DFT results

[DFT-r2SCAN] niobium pentoxide (Nb₂O₅) (P1̄): electron effective mass for density of states calculations = 3.9 m₀, CB effective density of states at room temperature = 1.9e+20 per cm³, energy separation to the next conduction band = 0.00 eV, hole mass = 10 m₀, density of states effective mass of holes = 7.6 m₀, effective density of states for holes at room temperature = 5.3e+20 per cm³
[DFT-r2SCAN] Na3Cr3SiS8 (R-3m): electron effective mass for density of states calculations = 1.0 m₀, CB effective density of states at room temperature = 2.6e+19 per cm³, gap to the next-higher conduction band in the same spin channel = 0.37 eV, hole mass = 2.6 m₀, density of states effective mass of holes = 4.0 m₀, effective density of states for holes at room temperature = 2e+20 per cm³